DFT results

When the reaction N-H* + Mo(MeCp)(CO)2(NO) → N-Mo(CO)2(NO)* + MeCpH (Mo(MeCp)(CO)2(NO) = dicarbonyl(methylcyclopentadienyl)(nitrosyl)molybdenum) at a full inhibitor layer of acetic acid (bound by AcOH + NH2* → C2H3O2* + NH3; 4.3 per nm²), less one molecule per cell, on amorphous Si3N4 surface with 4.3 NH2 nm⁻² and 4.3 NH nm⁻² (supercell area 1.16 nm², p_gas = 10 Pa) is calculated with transition-state theory on rev-vdW-DF2//r2SCAN+rVV10 (remark: not checked against measurements; its edge-sharing tetrahedra may be unusually reactive; one patch of a glass that a learned potential made; the slab has a lower form; with estimated vibrations), the log10 of the first-order rate constant for reaction of the adsorbed species, in s⁻¹, at 250 °C is -10.3.
When Mo(HN(CH3)2)(NH2) adsorbed on Mo/N-terminated β-Mo2N(001) is calculated with RPBE//rev-vdW-DF2 (remark: the same calculation in rev-vdW-DF2 missed its lab check), the formation energy w.r.t. Mo(s) + CH4(g) + NH3(g) + H2(g) is 2.41 eV.